First-principles data

According to PBEsol, trigonal barium disilicide (+1.2% [0001] uniaxial strain) has an average DOS within approximately ±0.2 eV of the Fermi level of 0.365 states/eV per atom, a mean magnitude of the group velocity on the Fermi surface of 5.973 10⁵ m/s, a strain energy of 0.799 meV per atom and a σ (uniaxial, tension positive) of 0.718 GPa.
According to MS0, PdSn2 (Fm-3m) has an average DOS within approximately ±0.2 eV of the Fermi level of 0.346 states/eV per atom and a mean magnitude of the group velocity on the Fermi surface of 10.01 10⁵ m/s.
According to HSE06, Sc4HfAg (P4/mmm) has an average DOS within approximately ±0.2 eV of the Fermi level of 0.864 states/eV per atom.
At the r2SCAN level, BaSrAu2 (P4/mmm) shows an average DOS within approximately ±0.2 eV of the Fermi level of 0.761 states/eV per atom, an orientationally averaged unscreened plasma frequency of 4.860 eV, an intraband plasma frequency ωp (E ∥ ab) of 4.830 eV, a Drude ħω_p (c-axis component) of 4.921 eV, a direction-averaged ρλ of 13.73 10⁻¹⁶ Ω m² and an in-plane ρλ product of 13.41 10⁻¹⁶ Ω m².